Computed values

DFT (PBEsol) predicts that IrCu (space group P-6m2) has a min. optical phonon freq. at Γ (imag. as negative) of 107.1 1/cm.
WC gives ZrSn3S8 (space group R-3m) a calculated Eg (direct) of 0.582 eV.
DFT (PBE) gives ordered W0.5Mo0.5N (space group P3m1) (biaxially strained by +1% in the (0001) plane) a density of states within about 0.4 eV of the Fermi energy of 0.393 states/eV per atom, a strain energy of 3.836 meV/atom and a mean in-plane stress σ∥ (positive = tensile) of 5.696 GPa.
DFT (PBE) gives IrPtGe2 (space group Pmc2_1) ((010) plane strained biaxially by -3.6%, remaining dimensions unchanged) a density of states within about 0.2 eV of the Fermi energy of 0.150 states/eV per atom, a strain energy of 59.59 meV/atom and a mean in-plane stress σ∥ (positive = tensile) of -17.55 GPa.
hybrid DFT (HSE06) gives Au2P3 (space group C2/m) (uniaxially strained by +4.5% along [001]) (remark: doubtful: so small a gap may close between the k-points) a calculated band gap Eg of 0.05 eV.
PBE+D3(BJ) predicts that rocksalt NaBr (space group Fm-3m) ((001) plane strained biaxially by -3.6%, remaining dimensions unchanged) has a calculated band gap Eg of 4.43 eV. When unstrained NaBr (rock-salt, Fm-3m) is measured, the band gap is 7.5 eV (approximate).
PBE+D3(BJ) predicts that ordered NbS0.75Se1.25 (space group P3m1) has a formation energy of -0.98 eV/atom.
DFT (r2SCAN) gives NiAgCu2 (space group P2) a density of states within about 0.2 eV of the Fermi energy of 0.483 states/eV per atom.